First-principles data

## InS, 2D slab, uniaxial strain of +0.75% in the sheet plane, transverse to the shortest primitive vector
PET-OMAD-S (machine-learned potential) results
min. optical phonon freq. at Γ (imag. as negative): 35.89 cm⁻¹